Computed values

formula	space group	system	functional	remark	result
Mg$_3$S$_2$Se	Cc	-	AMSET (on r2SCAN's bands)	-	electron mobility in the photodiode 167.6 cm² V⁻¹ s⁻¹; μ$_p$ in the photodiode 6.2 cm² V⁻¹ s⁻¹
grossite (CA2)	-	-	AMSET (on r2SCAN's bands)	-	electron mobility in the photodiode 41.3 cm² V⁻¹ s⁻¹; μ$_p$ in the photodiode 3.0 cm² V⁻¹ s⁻¹
alpha-mercuric sulfide	-	-	AMSET (on r2SCAN's bands)	-	electron mobility in the photodiode 25.3 cm² V⁻¹ s⁻¹; μ$_p$ in the photodiode 4.9 cm² V⁻¹ s⁻¹
BiSeCl	Pnma	-	AMSET (on r2SCAN's bands)	-	electron mobility in the photodiode 8.2 cm² V⁻¹ s⁻¹; μ$_p$ in the photodiode 2.0 cm² V⁻¹ s⁻¹
Ag$_2$In$_2$S$_3$Te	C2	-	AMSET (on HSE06's bands)	-	electron mobility in the photodiode 384.3 cm² V⁻¹ s⁻¹; μ$_p$ in the photodiode 34.8 cm² V⁻¹ s⁻¹
X2-yttrium monosilicate	C2/c	-	AMSET (on r2SCAN's bands)	-	electron mobility in the photodiode 32.6 cm² V⁻¹ s⁻¹; μ$_p$ in the photodiode 2.8 cm² V⁻¹ s⁻¹
BiLi$_3$O$_4$	P2/c	-	AMSET (on r2SCAN's bands)	-	electron mobility in the photodiode 54.5 cm² V⁻¹ s⁻¹; μ$_p$ in the photodiode 6.3 cm² V⁻¹ s⁻¹
Dy$_3$GaS$_6$	Cmc2$_1$	-	AMSET (on r2SCAN's bands)	-	electron mobility in the photodiode 21.4 cm² V⁻¹ s⁻¹; μ$_p$ in the photodiode 28.2 cm² V⁻¹ s⁻¹
Bi$_3$SbTe$_6$	P2$_1$/m	-	AMSET (on r2SCAN's bands)	-	electron mobility in the photodiode 31.4 cm² V⁻¹ s⁻¹; μ$_p$ in the photodiode 19.1 cm² V⁻¹ s⁻¹
orthorhombic ZnSiN2	Pna21	wavelength: 248, thickness: 2000, diameter: 80, bias: 5, gap: HSE06, bands: semilocal, electron mobility: 10000	a device simulation on DFT inputs	with an input set by hand	electron mobility in the photodiode 10000 cm² V⁻¹ s⁻¹
Cu2SiTe3	Cc	-	AMSET (on r2SCAN's bands)	-	electron mobility in the photodiode 415.2 cm² V⁻¹ s⁻¹; μ$_p$ in the photodiode 783.9 cm² V⁻¹ s⁻¹
orthorhombic indium monosulfide	Pnnm	-	AMSET (on r2SCAN's bands)	-	electron mobility in the photodiode 117.4 cm² V⁻¹ s⁻¹; μ$_p$ in the photodiode 70.8 cm² V⁻¹ s⁻¹
chalcopyrite AIS	I$\bar{4}$2d	-	AMSET (on HSE06's bands)	-	electron mobility in the photodiode 343.1 cm² V⁻¹ s⁻¹; μ$_p$ in the photodiode 34.3 cm² V⁻¹ s⁻¹
N$_6$WZr$_3$	Iba2	wavelength: 430, thickness: 500, diameter: 20, bias: 1.2, gap: HSE06, bands: semilocal	AMSET (on r2SCAN's bands)	-	electron mobility in the photodiode 21.6 cm² V⁻¹ s⁻¹; μ$_p$ in the photodiode 19.1 cm² V⁻¹ s⁻¹
YBiSe3	R3m	-	AMSET (on HSE06's bands)	-	electron mobility in the photodiode 30.2 cm² V⁻¹ s⁻¹; μ$_p$ in the photodiode 24.3 cm² V⁻¹ s⁻¹
Sr4CaO5	I4/m	wavelength: 193, thickness: 2000, diameter: 50, bias: 3, gap: HSE06, bands: semilocal	AMSET (on r2SCAN's bands)	-	electron mobility in the photodiode 37.7 cm² V⁻¹ s⁻¹; μ$_p$ in the photodiode 6.0 cm² V⁻¹ s⁻¹
AuScS2	R-3m	wavelength: 700, thickness: 2000, diameter: 50, bias: 3, gap: HSE06, bands: semilocal	AMSET (on r2SCAN's bands)	-	electron mobility in the photodiode 49.6 cm² V⁻¹ s⁻¹; μ$_p$ in the photodiode 116.2 cm² V⁻¹ s⁻¹
O$_8$SiZr$_3$	I$\bar{4}$2m	-	AMSET (on r2SCAN's bands)	-	electron mobility in the photodiode 4.5 cm² V⁻¹ s⁻¹; μ$_p$ in the photodiode 2.8 cm² V⁻¹ s⁻¹
Bi$_2$CaSe$_4$	R$\bar{3}$m	-	AMSET (on HSE06's bands)	-	electron mobility in the photodiode 124.6 cm² V⁻¹ s⁻¹; μ$_p$ in the photodiode 39.7 cm² V⁻¹ s⁻¹
FeSbSe	P21/c	-	AMSET (on r2SCAN's bands)	-	electron mobility in the photodiode 11.6 cm² V⁻¹ s⁻¹; μ$_p$ in the photodiode 51.0 cm² V⁻¹ s⁻¹
ordered Mg$_{0.75}$Zn$_{0.25}$O	Cm	-	AMSET (on r2SCAN's bands)	-	electron mobility in the photodiode 113.2 cm² V⁻¹ s⁻¹; μ$_p$ in the photodiode 3.4 cm² V⁻¹ s⁻¹
BaO$_3$Zn$_2$	Cmc2$_1$	wavelength: 193, thickness: 2000, diameter: 80, bias: 5, gap: HSE06, bands: semilocal	AMSET (on r2SCAN's bands)	-	electron mobility in the photodiode 67.4 cm² V⁻¹ s⁻¹; μ$_p$ in the photodiode 2.9 cm² V⁻¹ s⁻¹
GeO2	Pa-3	-	AMSET (on r2SCAN's bands)	-	electron mobility in the photodiode 583.0 cm² V⁻¹ s⁻¹; μ$_p$ in the photodiode 10.1 cm² V⁻¹ s⁻¹
Ga$_2$Se$_3$TeZn	P2/m	-	AMSET (on HSE06's bands)	-	electron mobility in the photodiode 28.0 cm² V⁻¹ s⁻¹; μ$_p$ in the photodiode 65.2 cm² V⁻¹ s⁻¹